Relaxed structures from a DFT study of Cu substituting for Al at the coincidence interface of NiAl(110) with Ta-terminated WC-type TaN(0001)

They can include metastable forms and reference structures, such as a clean host or a free molecule. Learned potentials proposed many of the starting structures, and made any amorphous part.

A periodic cell (Al77CuN60Ni78Ta80), relaxed in r2SCAN with the first 66 atoms held:
296
Lattice="-8.5906 8.0993 0 -5.7271 -12.149 0 -0.0582 0.4346 23.472" pbc="T T T"
Ni -6.718 -8.091 0.208
Ni -8.602 -3.862 0.227
Ni -9.191 -7.837 0.317
Ni -6.102 -4.305 0.259
Ni -3.56 -4.176 0.258
Ni -12.082 -3.805 0.308
Ni -11.728 -0.152 0.332
Ni -0.564 -0.095 0.284
Ni -8.913 0.208 0.302
Ni -9.167 4.173 0.252
Ni -5.968 4.305 0.345
Al -4.942 -9.923 0.364
Al -4.818 -6.424 0.356
Al -10.448 -5.653 0.384
Al -2.179 -2.166 0.442
Al -10.343 -2.115 0.378
Al -7.555 -1.764 0.414
Al -1.997 1.885 0.4
Al -10.459 2.085 0.374
Al -7.443 2.376 0.408
Al -7.668 6.096 0.378
Al -4.993 -2.033 0.492
Ni -3.462 -0.178 0.512
Ni -6.156 0.343 0.475
Al -4.598 2.141 0.517
Al -7.687 -6.005 0.758
N -4.347 -6.405 20.047
N -5.057 -9.253 20.054
N -7.192 -7.238 20.104
N -9.377 -5.212 20.108
N -6.496 -4.389 20.088
N -3.619 -3.574 20.053
N -11.529 -3.186 20.069
N -8.662 -2.391 20.101
N -5.774 -1.571 20.094
N -2.891 -0.736 20.09
N -10.801 -0.348 20.075
N -7.946 0.446 20.101
N -5.075 1.257 20.11
N -2.199 2.089 20.079
N -10.095 2.502 20.054
N -7.24 3.281 20.074
N -4.354 4.089 20.077
N -9.35 5.323 20.077
N -6.504 6.116 20.08
N -8.64 8.171 20.066
Ta -6.258 -10.439 21.516
Ta -8.389 -8.433 21.543
Ta -5.473 -7.631 21.539
Ta -10.57 -6.49 21.504
Ta -4.807 -4.744 21.475
Ta -12.706 -4.4 21.525
Ta -6.971 -2.798 21.55
Ta -4.045 -1.955 21.532
Ta -12.017 -1.556 21.528
Ta -1.183 -1.141 21.531
Ta -9.159 -0.771 21.541
Ta -11.3 1.288 21.519
Ta -8.502 2.066 21.524
Ta -5.632 2.887 21.543
Ta -10.563 4.123 21.522
Ta -7.689 4.861 21.549
Ta -7.681 -5.612 21.599
Ta -9.924 -3.611 21.555
Ta -6.274 0.002 21.598
Ta -3.388 0.92 21.597
Ni -11.926 -1.967 2.341
Ni -6.304 -10.103 2.407
Al -4.815 -8.11 2.398
Ni -3.38 -6.093 2.351
Ni -11.884 -5.933 2.378
Al -13.407 -3.983 2.355
Al -4.808 -4.043 2.417
Al -1.965 -4.034 2.377
Al -10.442 -3.917 2.403
Ni -8.964 -1.919 2.432
Al -1.958 -0.004 2.428
Al -10.436 0.062 2.377
Ni -9.017 2.128 2.38
Al -7.603 4.184 2.382
Ni -9.122 6.119 2.383
Al -7.699 -8.061 2.477
Ni -6.166 -6.064 2.543
Al -7.586 -3.96 2.473
Ni -3.458 -2.002 2.514
Ni -6.224 -1.925 2.545
Al -7.603 0.139 2.454
Al -4.804 0.077 2.521
Ni -6.149 2.149 2.496
Ni -3.338 2.062 2.527
Al -4.756 4.16 2.457
Ni -9.131 -5.982 2.585
Ni -3.361 -3.953 4.427
Ni -11.938 -3.94 4.374
Al -13.375 -1.948 4.392
Al -10.486 -1.945 4.418
Ni -11.91 0.061 4.398
Ni -0.494 0.058 4.407
Al -10.494 2.104 4.401
Ni -9.063 4.139 4.384
Al -7.629 6.156 4.406
Al -7.648 -10.053 4.486
Ni -9.1 -8.008 4.523
Ni -6.222 -8.022 4.463
Al -10.54 -5.98 4.527
Al -7.65 -6 4.53
Al -4.747 -6.014 4.471
Ni -9.062 -3.978 4.487
Ni -6.214 -4.004 4.501
Al -1.916 -1.961 4.453
Al -7.64 -1.948 4.526
Al -4.811 -1.948 4.544
Ni -9.05 0.085 4.46
Ni -6.219 0.096 4.545
Ni -3.363 0.056 4.516
Al -7.635 2.121 4.477
Al -4.774 2.104 4.539
Ni -6.192 4.122 4.459
Ni -6.2 -10.001 6.437
Al -4.753 -7.999 6.439
Ni -3.328 -5.952 6.447
Al -13.374 -3.954 6.387
Ni -11.941 -1.943 6.428
Al -10.505 0.087 6.442
Al -10.478 4.144 6.434
Al -7.638 -7.991 6.518
Ni -11.974 -5.976 6.526
Ni -6.197 -5.984 6.525
Al -10.525 -3.976 6.474
Al -4.801 -3.943 6.477
Ni -9.095 -1.953 6.505
Ni -3.322 -1.939 6.509
Al -7.661 0.079 6.546
Al -1.905 0.096 6.457
Ni -9.081 2.116 6.477
Ni -3.328 2.127 6.532
Al -7.61 4.123 6.452
Ni -9.029 6.155 6.458
Ni -9.094 -5.991 6.583
Al -7.655 -3.961 6.556
Ni -6.235 -1.922 6.587
Al -4.765 0.088 6.571
Ni -6.206 2.082 6.567
Al -4.794 4.131 6.56
Ni -0.472 0.127 8.348
Ni -12.031 -3.966 8.399
Ni -3.374 -3.913 8.389
Ni -11.918 0.048 8.441
Ni -8.99 4.121 8.405
Al -7.571 -9.956 8.543
Ni -6.133 -7.919 8.482
Al -4.736 -5.925 8.503
Al -10.535 -1.995 8.499
Al -13.405 -1.928 8.464
Al -1.827 -1.891 8.497
Ni -9.164 0.051 8.529
Al -10.544 2.099 8.478
Ni -9.027 -7.976 8.578
Al -10.582 -6.041 8.578
Al -7.623 -5.912 8.584
Ni -9.165 -3.992 8.575
Ni -6.166 -3.889 8.594
Al -7.701 -1.948 8.593
Al -4.723 -1.865 8.559
Ni -6.226 0.077 8.616
Ni -3.216 0.132 8.561
Al -7.689 2.038 8.556
Al -4.71 2.096 8.591
Ni -6.256 4.045 8.602
Al -7.655 6.169 8.603
Al -10.494 4.18 10.196
Ni -12.03 -2.112 10.401
Al -4.569 -7.88 10.47
Al -10.863 -4.155 10.492
Cu -13.604 -3.976 10.509
Al -10.582 -0.107 10.549
Al -1.71 0.281 10.536
Ni -6.099 -9.668 10.559
Al -7.466 -7.698 10.559
Ni -5.958 -5.779 10.608
Ni -3.435 -5.72 10.609
Al -7.696 -4.017 10.576
Al -4.699 -3.588 10.573
Ni -6.377 -1.767 10.646
Al -4.627 -0.076 10.579
Al -7.822 0.221 10.589
Ni -6.008 1.887 10.623
Al -7.678 3.718 10.603
Al -4.72 4.109 10.584
Ni -9.252 -5.905 10.707
Ni -9.175 -2.101 10.664
Ni -2.868 -1.78 10.73
Ni -9.587 2.058 10.746
Ni -3.158 2.236 10.659
Ni -8.94 5.868 10.738
Ni -6.397 5.92 10.729
Ta -11.994 -1.516 12.81
Ta -10.552 4.104 12.826
Ta -6.286 -10.519 12.851
Ta -8.495 -8.465 12.91
Ta -5.643 -7.649 12.89
Ta -10.558 -6.413 12.906
Ta -7.688 -5.67 12.879
Ta -4.846 -4.873 12.916
Ta -12.653 -4.4 12.854
Ta -9.783 -3.579 12.882
Ta -6.979 -2.781 12.901
Ta -4.189 -1.993 12.873
Ta -1.247 -1.188 12.886
Ta -9.118 -0.725 12.905
Ta -6.277 0.061 12.898
Ta -3.419 0.845 12.883
Ta -11.257 1.284 12.873
Ta -8.33 2.086 12.887
Ta -5.568 2.909 12.91
Ta -7.672 4.964 12.958
N -5.081 -9.274 14.318
N -4.358 -6.442 14.348
N -9.349 -5.21 14.35
N -6.507 -4.416 14.349
N -3.651 -3.595 14.319
N -11.492 -3.173 14.318
N -2.933 -0.771 14.333
N -10.793 -0.345 14.335
N -2.222 2.065 14.339
N -10.057 2.478 14.318
N -9.36 5.326 14.345
N -8.639 8.145 14.33
N -7.241 -7.249 14.363
N -8.643 -2.364 14.353
N -5.8 -1.57 14.358
N -7.916 0.461 14.369
N -5.068 1.269 14.354
N -7.208 3.31 14.385
N -4.365 4.116 14.379
N -6.486 6.148 14.366
Ta -11.988 -1.564 15.741
Ta -10.557 4.104 15.742
Ta -6.262 -10.479 15.752
Ta -8.414 -8.455 15.78
Ta -5.549 -7.648 15.762
Ta -10.554 -6.417 15.785
Ta -7.696 -5.616 15.778
Ta -4.832 -4.809 15.766
Ta -12.7 -4.389 15.756
Ta -9.839 -3.583 15.767
Ta -6.979 -2.783 15.779
Ta -4.116 -1.974 15.764
Ta -1.254 -1.159 15.762
Ta -9.124 -0.752 15.775
Ta -6.261 0.055 15.783
Ta -3.401 0.859 15.773
Ta -11.272 1.269 15.755
Ta -8.408 2.084 15.775
Ta -5.546 2.891 15.788
Ta -7.693 4.921 15.789
N -5.066 -9.261 17.196
N -7.218 -7.234 17.22
N -4.353 -6.428 17.199
N -9.359 -5.208 17.223
N -6.506 -4.403 17.218
N -3.633 -3.586 17.198
N -11.509 -3.181 17.203
N -8.648 -2.376 17.221
N -5.784 -1.566 17.222
N -2.92 -0.753 17.213
N -10.796 -0.351 17.203
N -7.93 0.456 17.223
N -5.066 1.264 17.229
N -2.205 2.076 17.213
N -10.081 2.488 17.198
N -7.216 3.291 17.226
N -4.353 4.099 17.226
N -9.367 5.321 17.207
N -6.499 6.135 17.217
N -8.645 8.157 17.2
Ta -6.259 -10.468 18.642
Ta -5.545 -7.632 18.647
Ta -4.83 -4.797 18.636
Ta -12.704 -4.398 18.646
Ta -11.989 -1.562 18.642
Ta -11.274 1.275 18.639
Ta -10.555 4.114 18.637
Ta -8.408 -8.449 18.664
Ta -10.557 -6.428 18.659
Ta -7.694 -5.614 18.681
Ta -9.843 -3.592 18.663
Ta -6.981 -2.779 18.668
Ta -4.11 -1.959 18.656
Ta -1.246 -1.151 18.652
Ta -9.128 -0.759 18.662
Ta -6.261 0.05 18.679
Ta -3.396 0.867 18.673
Ta -8.414 2.075 18.656
Ta -5.548 2.879 18.67
Ta -7.695 4.915 18.659

A periodic cell (Al77CuN60Ni78Ta80), relaxed in r2SCAN with the first 66 atoms held:
296
Lattice="-8.5906 8.0993 0 -5.7271 -12.149 0 -0.0582 0.4346 23.472" pbc="T T T"
Ni -6.718 -8.091 0.208
Ni -8.602 -3.862 0.227
Ni -9.191 -7.837 0.317
Ni -6.102 -4.305 0.259
Ni -3.56 -4.176 0.258
Ni -12.082 -3.805 0.308
Ni -11.728 -0.152 0.332
Ni -0.564 -0.095 0.284
Ni -8.913 0.208 0.302
Ni -9.167 4.173 0.252
Ni -5.968 4.305 0.345
Al -4.942 -9.923 0.364
Al -4.818 -6.424 0.356
Al -10.448 -5.653 0.384
Al -2.179 -2.166 0.442
Al -10.343 -2.115 0.378
Al -7.555 -1.764 0.414
Al -1.997 1.885 0.4
Al -10.459 2.085 0.374
Al -7.443 2.376 0.408
Al -7.668 6.096 0.378
Al -4.993 -2.033 0.492
Ni -3.462 -0.178 0.512
Ni -6.156 0.343 0.475
Al -4.598 2.141 0.517
Al -7.687 -6.005 0.758
N -4.347 -6.405 20.047
N -5.057 -9.253 20.054
N -7.192 -7.238 20.104
N -9.377 -5.212 20.108
N -6.496 -4.389 20.088
N -3.619 -3.574 20.053
N -11.529 -3.186 20.069
N -8.662 -2.391 20.101
N -5.774 -1.571 20.094
N -2.891 -0.736 20.09
N -10.801 -0.348 20.075
N -7.946 0.446 20.101
N -5.075 1.257 20.11
N -2.199 2.089 20.079
N -10.095 2.502 20.054
N -7.24 3.281 20.074
N -4.354 4.089 20.077
N -9.35 5.323 20.077
N -6.504 6.116 20.08
N -8.64 8.171 20.066
Ta -6.258 -10.439 21.516
Ta -8.389 -8.433 21.543
Ta -5.473 -7.631 21.539
Ta -10.57 -6.49 21.504
Ta -4.807 -4.744 21.475
Ta -12.706 -4.4 21.525
Ta -6.971 -2.798 21.55
Ta -4.045 -1.955 21.532
Ta -12.017 -1.556 21.528
Ta -1.183 -1.141 21.531
Ta -9.159 -0.771 21.541
Ta -11.3 1.288 21.519
Ta -8.502 2.066 21.524
Ta -5.632 2.887 21.543
Ta -10.563 4.123 21.522
Ta -7.689 4.861 21.549
Ta -7.681 -5.612 21.599
Ta -9.924 -3.611 21.555
Ta -6.274 0.002 21.598
Ta -3.388 0.92 21.597
Ni -3.379 -6.104 2.349
Ni -11.927 -1.972 2.342
Ni -6.305 -10.114 2.408
Al -4.817 -8.118 2.396
Ni -11.884 -5.939 2.377
Al -4.81 -4.054 2.414
Al -13.408 -3.991 2.358
Al -1.966 -4.043 2.374
Al -10.444 -3.923 2.402
Ni -8.96 -1.929 2.434
Al -1.96 -0.013 2.433
Al -10.431 0.052 2.375
Ni -9.012 2.121 2.378
Al -7.601 4.179 2.379
Ni -9.123 6.113 2.383
Al -7.703 -8.074 2.473
Ni -6.168 -6.075 2.538
Al -7.587 -3.97 2.475
Ni -3.461 -2.013 2.512
Ni -6.227 -1.936 2.545
Al -7.599 0.129 2.458
Al -4.807 0.066 2.523
Ni -3.342 2.047 2.529
Ni -6.149 2.142 2.493
Al -4.757 4.15 2.457
Ni -9.134 -5.991 2.58
Ni -11.938 -3.958 4.381
Ni -3.366 -3.975 4.424
Al -13.375 -1.965 4.391
Al -10.482 -1.961 4.415
Al -1.92 -1.978 4.449
Ni -11.909 0.044 4.389
Ni -0.493 0.042 4.416
Al -10.493 2.086 4.394
Ni -9.061 4.119 4.373
Al -7.631 6.14 4.408
Al -7.651 -10.074 4.487
Ni -9.101 -8.031 4.522
Ni -6.226 -8.039 4.457
Al -10.539 -6 4.522
Al -7.653 -6.02 4.525
Al -4.75 -6.031 4.466
Ni -9.063 -3.995 4.481
Ni -6.213 -4.025 4.501
Al -7.634 -1.968 4.536
Al -4.816 -1.97 4.542
Ni -3.377 0.035 4.53
Ni -9.045 0.066 4.462
Al -7.633 2.1 4.476
Al -4.778 2.081 4.541
Ni -6.195 4.1 4.456
Ni -6.212 0.072 4.561
Ni -6.195 -10.028 6.436
Al -4.748 -8.023 6.427
Ni -3.331 -5.974 6.435
Al -13.377 -3.979 6.404
Ni -11.932 -1.968 6.416
Al -10.503 0.063 6.436
Al -10.477 4.117 6.417
Al -7.615 4.096 6.448
Al -7.641 -8.019 6.512
Ni -11.968 -5.997 6.513
Ni -6.198 -6.013 6.52
Al -10.521 -4.001 6.472
Al -7.658 -3.989 6.544
Al -4.804 -3.954 6.487
Ni -9.095 -1.98 6.511
Ni -3.317 -1.973 6.479
Al -7.661 0.049 6.547
Al -1.905 0.073 6.46
Ni -9.083 2.087 6.47
Ni -3.34 2.095 6.53
Ni -9.048 6.133 6.455
Ni -9.094 -6.021 6.577
Ni -6.231 -1.961 6.595
Al -4.771 0.026 6.624
Ni -6.205 2.05 6.561
Al -4.798 4.105 6.557
Ni -12.029 -4.014 8.428
Ni -3.355 -3.965 8.362
Al -13.366 -1.939 8.441
Ni -11.909 0.036 8.43
Ni -0.476 0.096 8.406
Ni -9.02 4.085 8.399
Al -7.58 -9.971 8.526
Ni -6.123 -7.96 8.468
Al -4.739 -5.952 8.498
Al -10.534 -2.023 8.503
Al -1.895 -1.913 8.493
Ni -9.168 0.025 8.528
Ni -3.197 0.156 8.544
Al -7.695 2.024 8.55
Al -10.55 2.076 8.477
Al -7.669 6.092 8.537
Ni -9.031 -7.996 8.58
Al -10.575 -6.068 8.571
Al -7.617 -5.941 8.578
Ni -9.146 -4.012 8.56
Ni -6.187 -3.934 8.564
Al -7.674 -1.97 8.597
Cu -4.691 -1.873 8.618
Ni -6.279 0.073 8.62
Al -4.723 2.072 8.592
Ni -6.26 4.021 8.598
Al -10.518 4.166 10.196
Al -13.565 -4.011 10.436
Ni -11.993 -2.193 10.446
Ni -6.096 -9.744 10.502
Al -4.577 -7.92 10.461
Al -10.77 -4.208 10.502
Al -4.716 -3.534 10.512
Al -4.645 -0.16 10.53
Al -10.588 -0.114 10.546
Al -1.816 0.293 10.547
Al -7.438 -7.743 10.551
Ni -5.976 -5.782 10.598
Ni -3.472 -5.724 10.618
Al -7.69 -4.018 10.574
Al -7.84 0.237 10.594
Ni -5.987 1.858 10.641
Al -7.678 3.707 10.602
Al -4.744 4.11 10.58
Ni -9.177 -5.964 10.698
Ni -9.177 -2.107 10.665
Ni -6.438 -1.761 10.688
Ni -3.175 2.256 10.654
Ni -8.949 5.88 10.705
Ni -6.431 5.949 10.699
Ni -2.847 -1.802 10.772
Ni -9.607 2.063 10.754
Ta -6.285 -10.522 12.836
Ta -11.992 -1.503 12.825
Ta -10.551 4.109 12.827
Ta -8.499 -8.458 12.905
Ta -5.634 -7.642 12.887
Ta -10.556 -6.405 12.899
Ta -7.684 -5.668 12.881
Ta -4.846 -4.859 12.9
Ta -12.636 -4.391 12.885
Ta -9.779 -3.563 12.894
Ta -6.985 -2.78 12.908
Ta -4.196 -1.993 12.874
Ta -1.244 -1.18 12.885
Ta -9.119 -0.719 12.906
Ta -6.281 0.064 12.896
Ta -3.434 0.846 12.874
Ta -11.256 1.29 12.871
Ta -8.333 2.09 12.888
Ta -5.571 2.913 12.912
Ta -7.668 4.971 12.952
N -5.079 -9.268 14.319
N -4.358 -6.432 14.342
N -9.348 -5.205 14.349
N -3.651 -3.59 14.318
N -11.485 -3.162 14.33
N -2.935 -0.768 14.328
N -10.792 -0.339 14.339
N -2.225 2.067 14.33
N -10.057 2.482 14.318
N -9.359 5.331 14.342
N -8.64 8.151 14.332
N -7.24 -7.246 14.36
N -6.505 -4.413 14.35
N -8.642 -2.358 14.361
N -5.802 -1.566 14.36
N -7.917 0.465 14.371
N -5.071 1.272 14.351
N -7.209 3.315 14.383
N -4.365 4.121 14.374
N -6.481 6.145 14.369
Ta -6.263 -10.475 15.749
Ta -11.988 -1.559 15.747
Ta -10.557 4.108 15.741
Ta -8.414 -8.453 15.777
Ta -5.549 -7.645 15.76
Ta -10.553 -6.414 15.784
Ta -7.696 -5.614 15.778
Ta -4.831 -4.806 15.762
Ta -12.7 -4.386 15.763
Ta -9.838 -3.58 15.772
Ta -6.978 -2.78 15.782
Ta -4.116 -1.97 15.763
Ta -1.254 -1.155 15.761
Ta -9.124 -0.747 15.778
Ta -6.261 0.058 15.783
Ta -3.4 0.862 15.768
Ta -11.272 1.275 15.755
Ta -8.408 2.088 15.775
Ta -5.546 2.894 15.787
Ta -7.693 4.924 15.788
N -5.067 -9.258 17.197
N -7.217 -7.232 17.219
N -4.353 -6.425 17.198
N -9.359 -5.207 17.224
N -6.505 -4.402 17.219
N -3.632 -3.584 17.198
N -11.509 -3.179 17.206
N -8.647 -2.373 17.223
N -5.783 -1.564 17.222
N -2.92 -0.75 17.212
N -10.796 -0.347 17.205
N -7.93 0.459 17.224
N -5.066 1.267 17.227
N -2.205 2.078 17.211
N -10.081 2.491 17.198
N -7.216 3.293 17.225
N -4.353 4.101 17.224
N -9.367 5.324 17.206
N -6.498 6.136 17.218
N -8.645 8.16 17.201
Ta -6.259 -10.466 18.642
Ta -5.545 -7.631 18.646
Ta -4.83 -4.796 18.636
Ta -12.704 -4.397 18.648
Ta -11.989 -1.56 18.643
Ta -11.274 1.277 18.64
Ta -10.555 4.115 18.637
Ta -8.408 -8.448 18.662
Ta -10.557 -6.427 18.659
Ta -7.693 -5.614 18.681
Ta -9.843 -3.591 18.665
Ta -6.981 -2.778 18.669
Ta -4.109 -1.958 18.656
Ta -1.247 -1.15 18.652
Ta -9.128 -0.758 18.663
Ta -6.261 0.051 18.679
Ta -3.396 0.868 18.672
Ta -8.414 2.076 18.656
Ta -5.548 2.88 18.67
Ta -7.695 4.916 18.659

A periodic cell (Al77CuN60Ni78Ta80), relaxed in r2SCAN with the first 66 atoms held:
296
Lattice="-8.5906 8.0993 0 -5.7271 -12.149 0 -0.0582 0.4346 23.472" pbc="T T T"
Ni -6.718 -8.091 0.208
Ni -8.602 -3.862 0.227
Ni -9.191 -7.837 0.317
Ni -6.102 -4.305 0.259
Ni -3.56 -4.176 0.258
Ni -12.082 -3.805 0.308
Ni -11.728 -0.152 0.332
Ni -0.564 -0.095 0.284
Ni -8.913 0.208 0.302
Ni -9.167 4.173 0.252
Ni -5.968 4.305 0.345
Al -4.942 -9.923 0.364
Al -4.818 -6.424 0.356
Al -10.448 -5.653 0.384
Al -2.179 -2.166 0.442
Al -10.343 -2.115 0.378
Al -7.555 -1.764 0.414
Al -1.997 1.885 0.4
Al -10.459 2.085 0.374
Al -7.443 2.376 0.408
Al -7.668 6.096 0.378
Al -4.993 -2.033 0.492
Ni -3.462 -0.178 0.512
Ni -6.156 0.343 0.475
Al -4.598 2.141 0.517
Al -7.687 -6.005 0.758
N -4.347 -6.405 20.047
N -5.057 -9.253 20.054
N -7.192 -7.238 20.104
N -9.377 -5.212 20.108
N -6.496 -4.389 20.088
N -3.619 -3.574 20.053
N -11.529 -3.186 20.069
N -8.662 -2.391 20.101
N -5.774 -1.571 20.094
N -2.891 -0.736 20.09
N -10.801 -0.348 20.075
N -7.946 0.446 20.101
N -5.075 1.257 20.11
N -2.199 2.089 20.079
N -10.095 2.502 20.054
N -7.24 3.281 20.074
N -4.354 4.089 20.077
N -9.35 5.323 20.077
N -6.504 6.116 20.08
N -8.64 8.171 20.066
Ta -6.258 -10.439 21.516
Ta -8.389 -8.433 21.543
Ta -5.473 -7.631 21.539
Ta -10.57 -6.49 21.504
Ta -4.807 -4.744 21.475
Ta -12.706 -4.4 21.525
Ta -6.971 -2.798 21.55
Ta -4.045 -1.955 21.532
Ta -12.017 -1.556 21.528
Ta -1.183 -1.141 21.531
Ta -9.159 -0.771 21.541
Ta -11.3 1.288 21.519
Ta -8.502 2.066 21.524
Ta -5.632 2.887 21.543
Ta -10.563 4.123 21.522
Ta -7.689 4.861 21.549
Ta -7.681 -5.612 21.599
Ta -9.924 -3.611 21.555
Ta -6.274 0.002 21.598
Ta -3.388 0.92 21.597
Ni -11.925 -1.97 2.341
Ni -6.305 -10.111 2.411
Al -4.816 -8.116 2.396
Ni -3.378 -6.101 2.351
Ni -11.885 -5.936 2.375
Al -4.811 -4.051 2.414
Al -13.408 -3.988 2.358
Al -1.968 -4.038 2.375
Al -10.444 -3.921 2.402
Ni -8.963 -1.925 2.431
Al -1.96 -0.009 2.431
Al -10.431 0.057 2.377
Ni -9.017 2.127 2.377
Al -7.604 4.182 2.379
Ni -9.123 6.117 2.381
Al -7.701 -8.071 2.474
Ni -6.167 -6.072 2.54
Al -7.588 -3.967 2.472
Ni -3.465 -2.007 2.512
Ni -6.23 -1.932 2.542
Al -7.606 0.134 2.455
Al -4.812 0.071 2.525
Ni -6.152 2.145 2.496
Ni -3.345 2.052 2.533
Al -4.759 4.153 2.458
Ni -9.133 -5.99 2.58
Ni -11.936 -3.953 4.379
Ni -3.369 -3.965 4.424
Al -13.372 -1.961 4.392
Al -10.481 -1.955 4.414
Al -1.924 -1.969 4.446
Ni -11.906 0.048 4.387
Ni -0.491 0.047 4.418
Al -10.495 2.094 4.401
Ni -9.064 4.129 4.377
Al -7.629 6.145 4.405
Al -7.65 -10.067 4.49
Ni -9.102 -8.027 4.52
Ni -6.222 -8.035 4.458
Al -10.538 -5.995 4.52
Al -7.652 -6.017 4.525
Al -4.747 -6.027 4.47
Ni -9.062 -3.99 4.482
Ni -6.219 -4.016 4.496
Al -7.646 -1.957 4.53
Al -4.821 -1.957 4.54
Ni -3.373 0.048 4.517
Ni -9.043 0.079 4.474
Al -7.639 2.113 4.475
Al -4.792 2.091 4.548
Ni -6.201 4.11 4.459
Ni -6.241 0.085 4.56
Ni -6.187 -10.028 6.439
Al -4.742 -8.021 6.425
Al -13.371 -3.977 6.406
Ni -11.925 -1.968 6.416
Al -10.505 0.071 6.44
Al -10.494 4.132 6.419
Ni -9.043 6.142 6.44
Al -7.638 -8.018 6.509
Ni -11.965 -5.998 6.51
Ni -6.197 -6.014 6.521
Ni -3.324 -5.967 6.453
Al -10.518 -3.999 6.475
Al -7.658 -3.985 6.549
Al -4.809 -3.961 6.47
Ni -9.099 -1.968 6.511
Ni -3.333 -1.95 6.498
Al -1.908 0.08 6.458
Ni -9.094 2.11 6.451
Ni -3.346 2.108 6.529
Al -7.621 4.094 6.462
Ni -9.093 -6.018 6.575
Ni -6.252 -1.939 6.578
Al -7.674 0.094 6.605
Al -4.784 0.073 6.564
Ni -6.23 2.074 6.581
Al -4.799 4.109 6.552
Ni -12.021 -4.032 8.436
Ni -3.386 -3.936 8.384
Al -13.343 -1.946 8.445
Ni -11.912 0.062 8.431
Ni -0.479 0.121 8.403
Ni -9.045 4.117 8.381
Al -7.597 -9.988 8.515
Ni -6.117 -7.978 8.459
Al -4.738 -5.957 8.502
Al -10.549 -2.041 8.515
Al -1.843 -1.92 8.487
Ni -9.211 -0.032 8.542
Ni -3.248 0.099 8.53
Al -10.494 2.069 8.484
Al -7.666 6.089 8.53
Ni -9.032 -8.014 8.572
Al -10.572 -6.088 8.569
Al -7.614 -5.959 8.576
Ni -9.149 -4.032 8.568
Ni -6.172 -3.925 8.575
Al -7.699 -1.967 8.594
Al -4.742 -1.894 8.552
Ni -6.192 0.049 8.62
Cu -7.75 2.002 8.627
Al -4.748 2.077 8.591
Ni -6.254 4.03 8.581
Al -10.529 4.116 10.195
Al -13.584 -4.063 10.437
Ni -6.108 -9.81 10.462
Al -4.597 -7.974 10.457
Al -7.429 -7.799 10.54
Al -10.765 -4.276 10.518
Ni -11.992 -2.267 10.49
Al -7.828 0.294 10.549
Al -1.84 0.253 10.537
Al -7.697 3.627 10.55
Ni -6.012 -5.821 10.594
Ni -3.502 -5.779 10.632
Al -7.683 -4.013 10.572
Al -4.747 -3.607 10.574
Al -10.609 -0.152 10.554
Al -4.628 -0.121 10.582
Al -4.74 4.111 10.577
Ni -9.104 -5.994 10.688
Ni -9.175 -2.117 10.663
Ni -2.892 -1.857 10.711
Ni -6.416 -1.748 10.66
Ni -5.945 1.862 10.671
Ni -3.179 2.239 10.658
Ni -8.975 5.825 10.7
Ni -6.468 5.904 10.695
Ni -9.655 2.019 10.808
Ta -6.287 -10.526 12.825
Ta -11.991 -1.505 12.836
Ta -10.553 4.103 12.828
Ta -8.499 -8.454 12.907
Ta -5.626 -7.643 12.889
Ta -10.554 -6.406 12.893
Ta -7.681 -5.667 12.884
Ta -4.846 -4.873 12.923
Ta -12.638 -4.394 12.883
Ta -9.777 -3.558 12.889
Ta -6.978 -2.782 12.905
Ta -4.189 -1.996 12.871
Ta -1.242 -1.189 12.877
Ta -9.109 -0.717 12.895
Ta -6.28 0.061 12.895
Ta -3.428 0.854 12.886
Ta -11.255 1.279 12.88
Ta -8.328 2.087 12.893
Ta -5.568 2.916 12.914
Ta -7.668 4.957 12.933
N -5.079 -9.272 14.321
N -9.346 -5.204 14.346
N -3.65 -3.594 14.321
N -11.484 -3.164 14.328
N -2.933 -0.77 14.326
N -10.787 -0.342 14.342
N -2.222 2.068 14.332
N -10.056 2.478 14.323
N -9.356 5.325 14.335
N -8.64 8.147 14.325
N -7.238 -7.248 14.362
N -4.355 -6.441 14.353
N -6.504 -4.414 14.354
N -8.639 -2.359 14.356
N -5.798 -1.568 14.358
N -7.913 0.463 14.37
N -5.07 1.272 14.353
N -7.208 3.313 14.383
N -4.363 4.123 14.375
N -6.483 6.14 14.361
Ta -6.262 -10.478 15.747
Ta -11.987 -1.562 15.749
Ta -10.555 4.106 15.741
Ta -8.413 -8.454 15.778
Ta -5.549 -7.648 15.763
Ta -10.553 -6.415 15.782
Ta -7.695 -5.615 15.779
Ta -4.83 -4.808 15.769
Ta -12.7 -4.389 15.759
Ta -9.836 -3.581 15.77
Ta -6.976 -2.781 15.782
Ta -4.114 -1.972 15.763
Ta -1.253 -1.158 15.757
Ta -9.121 -0.749 15.776
Ta -6.259 0.056 15.783
Ta -3.399 0.86 15.771
Ta -11.27 1.271 15.759
Ta -8.406 2.086 15.776
Ta -5.545 2.894 15.788
Ta -7.692 4.922 15.783
N -5.067 -9.261 17.197
N -7.217 -7.234 17.22
N -4.352 -6.428 17.201
N -9.359 -5.207 17.223
N -6.505 -4.403 17.22
N -3.631 -3.585 17.199
N -11.508 -3.181 17.205
N -8.646 -2.374 17.222
N -5.782 -1.565 17.222
N -2.918 -0.752 17.211
N -10.794 -0.35 17.206
N -7.929 0.458 17.224
N -5.065 1.266 17.228
N -2.204 2.077 17.211
N -10.079 2.49 17.2
N -7.215 3.293 17.224
N -4.352 4.101 17.224
N -9.366 5.323 17.204
N -6.498 6.135 17.215
N -8.645 8.158 17.198
Ta -6.259 -10.467 18.642
Ta -5.545 -7.632 18.647
Ta -4.829 -4.797 18.637
Ta -12.704 -4.398 18.647
Ta -11.989 -1.561 18.643
Ta -11.273 1.276 18.641
Ta -10.554 4.115 18.637
Ta -8.408 -8.448 18.663
Ta -10.556 -6.428 18.658
Ta -7.693 -5.614 18.682
Ta -9.842 -3.592 18.664
Ta -6.981 -2.778 18.669
Ta -4.109 -1.959 18.656
Ta -1.246 -1.151 18.651
Ta -9.127 -0.759 18.663
Ta -6.26 0.051 18.679
Ta -3.396 0.868 18.672
Ta -8.413 2.076 18.657
Ta -5.547 2.88 18.67
Ta -7.695 4.916 18.657
